| Crystal | System | Theory | Remark | Result |
|---|---|---|---|---|
| Si3N4 on the polar faces of GaN | Si atom (bonded to 4 N at 1.69 to 1.80 Å; 2.0 Å into the amorphous Si3N4 from the interface at the N face (000-1) of GaN) in a stack | PBEsol ΔSCF on HSE06 geometries | atoms' shifts narrowly missed their lab check; one small model of the interface; the frozen core made Si's shifts 12% too large in test molecules | core-level Si 2p binding-energy shift (relative to the mean line inside the amorphous Si3N4) -0.14 eV; initial-state part of the Si 2p shift (relative to the mean line inside the amorphous Si3N4) -0.13 eV; final-state (screening) part of the Si 2p shift (relative to the mean line inside the amorphous Si3N4) -0.01 eV |
| the reaction HCO* → CO* + H* on Al-terminated Al3Ti(110) | - | rev-vdW-DF2 | - | C-H distance in the transition state (breaking bond) 1.45 Å; magnitude of the transition state's imaginary frequency (rigid slab) 447 cm-1; net Bader charge on the adsorbate in the transition state -1.55 e; zero-point correction to the forward barrier -0.14 eV |
| CCHC adsorbed on Ru(0001) precovered with 3.9 CO per nm² | 1.02 nm² cell | rev-vdW-DF2 | - | shortest bond from adsorbate C to surface Ru 1.98 Å; C-C bond length within the adsorbate 1.46 Å; C-H bond length within the adsorbate 1.10 Å |
| dissociation step *CH$_{3}$NH$_{2}$ → *CH$_{3}$ + *NH$_{2}$ on the (100) facet of HfN terminated by both Hf and N | - | r2SCAN+rVV10//rev-vdW-DF2 | the same calculation in rev-vdW-DF2 missed its lab check; the program warned about an electronic state | activation barrier from the adsorbed reactant 1.39 eV; energy of the transition state relative to the gas-phase reactant 0.04 eV |
| amorphous In-Ga-O with In:Ga = 3:1 | O atom (bonded to 4 In; 3.26 Å from the defect) (the lower in coupling of 2 such) at interstitial H (charge -1; as H on metal; nearest metals In at 1.8 Å, In at 1.9 Å, Ga at 2.8 Å, Ga at 3.0 Å and Ga at 3.7 Å) | HSE06 on r2SCAN geometries | such values missed their lab check; a learned potential made the glass; usually not the lowest form at this charge | quadrupole coupling C_Q of ¹⁷O 1.52 MHz |
| gaseous PdF2⁺ | quartet, cation of: palladium difluoride | ωB97M-V//ωB97X-D3(BJ) | a ground state's spin is unsure | electronic energy of the doublet relative to the quartet 0.04 eV |
| otherwise clean Si(001)-2×1 | reaction C(CH3)3* → H* + CH2C(CH3)2(g) (β-hydride elimination; the group's β H atom goes to a surface Si atom that is two bonds from its site) at the two atoms of one dimer (Si-C(CH3)3 and Si-H), 2.36 nm² cell | rev-vdW-DF2//r2SCAN+rVV10 | not checked against measurements; a state with two lone dangling bonds may have a lower, spin-polarized form | reaction energy (to the separated products) 1.85 eV; reaction energy (to the adsorbed products, before desorption) 0.78 eV; desorption energy of the gaseous product 1.07 eV |
| clean Ge(001)-2×1 whose outermost atomic layer is P | reaction 2 P (top layer) → P2(g) + a dimer vacancy (desorption of a group V dimer) at the two atoms of one dimer (bare P and bare P), 2.56 nm² cell | r2SCAN+rVV10 | not checked against measurements; for the first to leave a perfect terrace; no saddle was found | activation barrier 4.64 eV |
| Si substituting for Al at the (112)[1-10] symmetric tilt grain boundary in θ-CuAl2 | 1.21 solute atoms per nm² | r²SCAN | may include another fault beside the boundary; a lower structure may exist | shortest Si-Cu distance 2.36 Å; shortest Si-Al distance 2.55 Å; expansion normal to the boundary, relative to the clean one -0.02 Å |
| the reaction SiH4* → SiH3* + H* on Ni/Si-terminated NiSi(111) | - | harmonic transition-state theory on optB88-vdW//rev-vdW-DF2 | the same calculation in rev-vdW-DF2 missed its lab check on barriers; the saddle is mainly another motion than the bond's breaking | log10 of the forward rate constant in s⁻¹ (200 °C) 8.8; log10 of the forward rate constant in s⁻¹ (300 °C) 9.2; log10 of the forward rate constant in s⁻¹ (400 °C) 9.6; log10 of the backward rate constant in s⁻¹ (300 °C, per site at unit coverages) 0.0; log10 of the reaction probability per collision from the gas (300 °C) -2.0 |
| gas-phase silylation Nb((CH3)3CN)(N(CH3)2)3 + Si2H6 → Nb((CH3)3CN)(N(CH3)2)2(SiH3) + SiH3N(CH3)2 | - | transition-state theory with Eckart tunneling on ωB97M-V//ωB97X-D3(BJ) | not checked against measurements | log10 of the rate constant in cm³ molecule⁻¹ s⁻¹ (100 °C, high-pressure limit) -23.5; log10 of the rate constant in cm³ molecule⁻¹ s⁻¹ (200 °C, high-pressure limit) -21.9; log10 of the rate constant in cm³ molecule⁻¹ s⁻¹ (300 °C, high-pressure limit) -20.9; log10 of the rate constant in cm³ molecule⁻¹ s⁻¹ (400 °C, high-pressure limit) -20.1 |
| polar orthorhombic (Pca21) HfO2 with Si on 6.25% of the cation sites, with the dopants filling adjacent cation planes in turn, normal to the polar phase's c axis | stress-free, Hf30Si2O64 cell, uniform polarization reversal through the tetragonal structure | GGA-PBEsol | the same calculation in r2SCAN+rVV10 missed its lab check; the tetragonal structure is distorted; real films switch at far lower fields | intrinsic coercive field from the path's steepest slope (forward) 10.7 MV/cm; intrinsic coercive field from the path's steepest slope (backward) 10.7 MV/cm |
| an isolated pair of neutral Ca and Sr atoms | lowest electronic state found, relative to the separate atoms | scalar-relativistic PBE0 | not checked against measurements | interaction energy (3.25 Å apart) 0.600 eV; interaction energy (3.5 Å apart) 0.207 eV; interaction energy (3.75 Å apart) -0.026 eV; interaction energy (4 Å apart) -0.142 eV |
| wurtzite GaN co-doped with Mg (25% of cation sites) and Si (25% of cation sites) | stress-free, one quasi-random Ga24Mg12Si12N48 cell, single domain | HSE | not checked against measurements | elastic constant C11 336 GPa; elastic constant C12 126 GPa; elastic constant C13 100 GPa; elastic constant C33 347 GPa; elastic constant C44 99 GPa |
| amorphous indium gallium zinc oxide with an atomic ratio of In:Ga:Zn = 5:1:6 | Zn atom (bonded to 4 O at 1.91 to 2.34 Å), defect-free, quenched sample 2 | HSE06 on r2SCAN geometries | such values missed their lab check; a learned potential made the glass | quadrupole coupling C_Q of ⁶⁷Zn 31.8 MHz |
| NH$_{2}$/NH-terminated amorphous Si$_{3}$N$_{4}$ (4.3 NH$_{2}$/nm², 4.3 NH/nm²) | reaction [C2H3O2]* + Mo(C6H6)2 → [C2H3O2]Mo(C6H6)* + C6H6 at a full inhibitor layer of acetic acid (bound by AcOH + NH2* → C2H3O2* + NH3; 4.3 per nm²), 1.16 nm² cell | optB88-vdW//r2SCAN+rVV10 | not checked against measurements; a structure isn't fully relaxed; its edge-sharing tetrahedra may be unusually reactive; one patch of a glass that a learned potential made; the slab has a lower form | reaction energy (from the separated reactants to the adsorbed products) -0.31 eV; reaction energy (from the separated reactants to the separated products) 1.14 eV |